Simulation summary

## zinc blende Al0.83Sc0.17N doped with 50% Ga on the cation sites, zero pressure, one Ga24Al16Sc8N48 SQS
HSE06 on r2SCAN+rVV10 geometries results
remark: this method missed its lab check
theoretical band gap (counting any defect levels): 4.17 eV

## MoO2Cl2 + HI + H2 thermal ALD of Mo on an Mo(110) substrate, reactants dosed in the order listed, doses: 10 Pa for 2 s then 100 Pa for 10 s then 100 Pa for 10 s, with 5 s purges
a mean-field microkinetic model on optB88-vdW//rev-vdW-DF2 (worse than guessing on published processes) results
remark: this model missed its lab check; saturation is unsure, as dense layers rebuild the surface; no growth of Mo, with solid MoO2 favoured; that may be false, as this functional puts deposition too far uphill
net Mo growth per cycle (200 °C): 0.00 atoms/nm²
net Mo growth per cycle (300 °C): 0.00 atoms/nm²
net Mo growth per cycle (400 °C): 0.00 atoms/nm²

## InGaZnO4 (amorphous), O atom (bonded to 1 In and 3 Zn; 2.48 Å from the defect) at an O vacancy (charge +2; the missing O was bonded to 1 In and 3 Zn; nearest metals Zn at 2.0 Å, In at 2.2 Å, Zn at 2.4 Å, Zn at 2.7 Å and Zn at 3.3 Å)
r2SCAN results
remark: not checked against measurements; a learned potential made the glass; includes a lasting rearrangement of the glass; without the cell's charged background, about 0.2 eV higher per unit of positive charge; with the core hole its sign may differ
initial-state O 1s binding-energy shift (relative to its element's mean in the defect-free film): 0.34 eV
initial-state O 1s binding-energy shift (relative to the same atom without the defect): 0.31 eV

## gas-phase reaction RhCp(C4H6) → Rh(C4H6) + Cp, C4H6: butadiene
a collision-limit estimate on ωB97M(2)//PBE0-D3(BJ) results
remark: not checked against measurements; far from the other functionals
log10 of an upper bound on the high-pressure rate constant in s⁻¹ (200 °C): -31.4
log10 of an upper bound on the high-pressure rate constant in s⁻¹ (300 °C): -22.3
log10 of an upper bound on the high-pressure rate constant in s⁻¹ (400 °C): -15.8

## polar orthorhombic (Pca21) HfO2 with In on 12.5% of the cation sites and compensating vacancies on 3.12% of the O sites, stress-free, single Hf28In4O62 special quasirandom structure, collective polarization reversal through the nonpolar tetragonal intermediate
PBEsol results
remark: not checked against measurements; the tetragonal structure is no minimum here, so the path may pass by others
switching barrier: 61.5 meV per formula unit
energy of the reversed state relative to the start, with the dopants left in place: 33.7 meV per formula unit
spontaneous polarization (half the charge switched along c): 43.1 μC/cm²

## rutile cell of 8 TiO2 formula units with 2 Ti replaced with Al and 1 O atom removed, lowest-energy configuration found, (110) film under -2% biaxial strain, space group Cm, ideal rutile axes with a ≤ b
r2SCAN+rVV10 results
remark: not checked against measurements; undoped rutile TiO2 comes out much too soft; includes local shifts around the defects
mean polar displacement of Ti along a: 0.057 Å
mean polar displacement of Ti along b: 0.057 Å
mean polar displacement of Ti along c: 0.034 Å
ionic polarization from formal charges: 17.0 μC/cm²

## Hf-substitutional Sn in freestanding ML 1T-HfS2
dielectric-dependent range-separated hybrid r2SCAN results
remark: the defect holds the carrier little better than the perfect sheet does; such values missed their lab check
transition level above valence band (+2/0): 0.04 eV
transition level below conduction band (+2/0): 3.02 eV
transition level relative to the vacuum level (+2/0): -7.46 eV

## Hf2Si (space group I4/mcm), 0.2 at.% excess Si
PBEsol + dilute-defect thermodynamics results
remark: the same calculation in r2SCAN missed its lab check on diffusion in compounds; a lower path may exist
effective activation energy at 300 °C of diffusion by the Si vacancy, formation plus migration (in the basal plane): 10.67 eV
effective activation energy at 300 °C of diffusion by the Hf antisite-vacancy pair, formation plus migration (in the basal plane): 15.27 eV
effective activation energy at 300 °C of diffusion by the Si antisite-vacancy pair, formation plus migration (in the basal plane): 5.00 eV
effective activation energy at 300 °C of diffusion by the divacancy, formation plus migration (in the basal plane): 8.40 eV
effective activation energy at 300 °C of diffusion by the Hf interstitial, formation plus migration (in the basal plane): 8.03 eV
effective activation energy at 300 °C of diffusion by the Si interstitial, formation plus migration (in the basal plane): 4.41 eV